Simulation summary

Formula, System, Functional, Remark, Result
Si DB backed by three O atoms near the Si(001)/SiO₂ interface, "3.1 Å into the amorphous SiO2 from interface 1, total charge 0, reaction: Si-F + H2O → Si-OH + HF", RPBE, one path at one site in one model; not checked against measurements, ΔE‡ (forward) 1.57 eV; energy of the transition state relative to the final state 1.20 eV; ΔE_rxn 0.37 eV
regular Si–O bond near the interface of orthorhombic-phase Hf₀.₅Zr₀.₅O₂(100) on amorphous SiO₂, "0.1 Å into the amorphous SiO2 from interface 2, total charge 0, reaction: among the atoms of Si-O + H2, a step that breaks Si-O and H-H and forms Zr-O, Si-H and O-H", HISS, one path at one site in one model; a more direct path may be much lower; not checked against measurements, ΔE‡ (forward) 2.74 eV; energy of the transition state relative to the final state 0.89 eV
a Si dangling bond (backed by two Si and one O) near the interface of HfSiO4 on Si(001), "0.6 Å into the Si from interface 2, the lower (001) face of Si against HfSiO4, total charge 0, reaction: Si-H → bare Si + H on a nearby anion", HISS, one path at one site in one model; the same calculation in HSE06 missed its lab check, ΔE‡ (forward) 2.65 eV; energy of the transition state relative to the final state 0.64 eV; ΔE_rxn 2.01 eV
Ga DB (As_2O back-bonded) near Al₂O₃/In₀.₅Ga₀.₅As(001) with cation termination, "0.5 Å into the In0.5Ga0.5As from interface 2, the lower cation-terminated (001) face of In0.5Ga0.5As against Al2O3, total charge 0, reaction: among the atoms of Ga-H + H′2, a step that breaks In-H and H-H and forms Ga-H, In-O and H-H", RPBE, one path at one site in one model; a more direct path may be much lower; the reactants have a lower arrangement; not checked against measurements, ΔE‡ (forward) 0.36 eV
"regular Si–N bond, near-interface, Si₃N₄ on Al₀.₂₅Ga₀.₇₅N polar faces", "1.1 Å into the amorphous Si3N4 from interface 2, the N face, (000-1), of Al0.25Ga0.75N against Si3N4, total charge 0, reaction: among the atoms of Si-N + a free H atom, a step that forms N-H", LC-ωPBE, "one path at one site in one model; a more direct path may be much lower; an end point may not be fully relaxed; the start is hardly a minimum; the climb out of an intermediate well exceeds this barrier; more than one step, with one saddle converged; not checked against measurements", ΔE‡ (forward) 0.03 eV
Ge dangling bond with two Ge and one O back bonds near the Ge(001)/GeO₂ interface, "0.9 Å into the Ge from interface 1, total charge 0, reaction: Ge-F + H2O → Ge-OH + HF", r2SCAN+rVV10, one path at one site in one model; not checked against measurements, ΔE‡ (forward) 0.80 eV; energy of the transition state relative to the final state 0.73 eV; ΔE_rxn 0.06 eV
"regular Si–O bond, near-interface, SiO₂ on Al₀.₂₅Ga₀.₇₅N polar faces", "1.4 Å into the amorphous SiO2 from interface 2, the N face, (000-1), of Al0.25Ga0.75N against SiO2, total charge 0, reaction: Si-O + H2 → Si-H + H-O", DFT-HSE06, one path at one site in one model; the bonds that change differ from those named; the reactants have a lower arrangement; not checked against measurements, ΔE‡ (forward) 2.87 eV
trivalent silicon defect bonded to three oxygen atoms near the interface of SiO₂ on the polar faces of 4H-SiC, "4.6 Å into the amorphous SiO2 from interface 1, the Si face, (0001), of 4H-SiC against SiO2, total charge 0, reaction: Si-H + H2S → Si-SH + H2", HISS, one path at one site in one model; an end point may not be fully relaxed; not checked against measurements, ΔE‡ (forward) 2.25 eV